Computed values

gaseous BCl(OiPr), name: chloro(isopropoxo)boron | ωB97M-V//ωB97X-D3(BJ) | contribution of chlorine 3p atomic orbitals to the molecular orbital holding the excess electron in the dissociated anion: 97 % | spatial extent (rms radius) of the excess-electron orbital in the fragmented anion: 1.3 angstrom
beta1-Cu3Al in Fm-3m, r2SCAN structure | PBEsol + Boltzmann transport with a constant mean free path (remark: the same calculation in r2SCAN missed its lab check; the lattice has imaginary phonons at 295 K in one or more functionals) | 1/(e·abs(mean R_H)) at 295 K: 13.1 ×10²² cm⁻³ | Hall mobility μ_H at 295 K per nanometer of mean free path: 0.670 cm²/Vs
BCl3 adsorbed on bare Pd(111), coverage 0.95 per nm², intact | r2SCAN+rVV10 (remark: this method missed its lab check) | electronic adsorption energy ΔE_ads, exothermic negative: -1.61 eV
tetragonal (P42/nmc) phase of Hf0.5Zr0.5O2 doped with Tb on 12.5% of cation sites, with 3.12% of the O sites vacant for charge compensation, fully relaxed, single Hf14Zr14Tb4O62 SQS | r2SCAN+rVV10 (remark: the tetragonal cell is distorted, and is tetragonal only on average; nearer to cubic than to tetragonal) | unit-cell volume per cation site: 33.74 Å3
cubic BAs in F-43m, No. 216, substitutional chlorine on the arsenic site, charge state 0, 2 unpaired spins, defect concentration 1e20 cm⁻³ | PBEsol (partly with r2SCAN force constants) + T-matrix and Boltzmann transport (remark: the same calculation in r2SCAN missed its lab check; leaves out scattering by the defect's spin or reorientation; from a small supercell, whose images affect the defect strongly) | phonon heat conductivity at a temperature of 200 K: 176 W/(m K) | phonon heat conductivity at a temperature of 400 K: 110 W/(m K) | phonon heat conductivity at a temperature of 600 K: 88.3 W/(m K)
TiN(111), with a full layer of O in the places of the next N, and H on one O in three, N atom (in H5N2, which has no bond to the surface; bonded to 2 H and N; donating an H bond to O) of reacted N2H4 (turned into H5N2 (with H from the slab, with no bond to the surface)), coverage 1.08 per nm² | RPBE ΔSCF on r2SCAN+rVV10 geometries (remark: not checked against measurements; an idealized termination; other products may be lower; the hole is probably overscreened in this small cell; a charge-transfer final state, so the main line may lie higher) | N 1s XPS chemical shift vs. N bonded to 2 H and N in N2H4 vapor with the adsorbate-free substrate's work function added: -1.27 eV
Rh in Fm-3m, H trapped at a vacancy, H next to 3 Rh | RPBE on rescaled r2SCAN geometries | interstitial H–vacancy binding energy without zero-point correction (positive = attractive): 0.41 eV | trapping energy of interstitial hydrogen at the vacancy (positive if trapping is favourable, including r2SCAN zero-point energy): 0.36 eV
Al(CH3)2F adsorbed on Al/Ir-terminated IrAl(110) | RPBE//rev-vdW-DF2 (remark: the same calculation in rev-vdW-DF2 missed its lab check on binding energies) | ΔG of adsorption at 200 °C and a pressure of 10 Pa, harmonic adsorbate model: 0.37 eV | ΔG of adsorption at 300 °C and a pressure of 10 Pa, harmonic adsorbate model: 0.66 eV | ΔG of adsorption at 400 °C and a pressure of 10 Pa, harmonic adsorbate model: 0.95 eV
amorphous SiO2 with an areal OH density of 4.1 groups/nm², reaction O-SiH2(NHtBu)* + H2O → O-SiH2(OH)* + tBuNH2 (co-reactant's ligand exchange; following O-H* + SiH2(NHtBu)2 → O-SiH2(NHtBu)* + tBuNH2; the grafted Si is bonded to one O of the surface), 1.45 nm² supercell | r2SCAN+rVV10 (remark: not checked against measurements; one patch of a glass that a learned potential made; the by-product is still bonded) | reaction energy excluding product desorption (separated reactants to adsorbed products): -0.45 eV | desorption energy of the gas-phase product: 0.22 eV
AlH(Me-amd) adsorbed on Ni(111), Me-amd: N,N'-dimethylacetamidinate | rev-vdW-DF2 (remark: some starts fell apart, so it may be short-lived) | Bader net charge Q_ads: 0.39 e | ΔΦ_ads at an area of 0.85 nm² per adsorbate: -1.16 eV | ω_max of the adsorbate (harmonic): 3042 1/cm
the gas-phase dissociative electron attachment e⁻ + SiMe3(NH2) → SiMe3⁻ + NH2 | PBE0-D3(BJ)//ωB97X-D3(BJ) (remark: not checked against measurements) | thermochemical onset at 0 K: 3.72 eV
InGaZnO4 (R3m) with Ta on 25% of the In sites (3.1×10²¹ cm⁻³), crystal with Ga and Zn in separate layers, periodic array of neutral dopants, at the undoped r2SCAN lattice, no spin-orbit coupling | LAK on r2SCAN geometries (remark: not checked against measurements) | Fermi level relative to the conduction band minimum in the rigid-band model of the undoped host with the same number of electrons: 1.952 eV | rigid-band density of states at the Fermi level of the undoped host at the same electron concentration: 3.4e+21 per eV per cm³